DFT results

According to MACE-MPA-0+D3(BJ) (machine-learned potential), TiZrHfS6 (Cm) (remark: doubtful: the cell and its end members may not have kept one structure) has an energy of mixing from HfZr2S6 and HfTi2S6 in the C2/m structure of 8.467 meV/atom.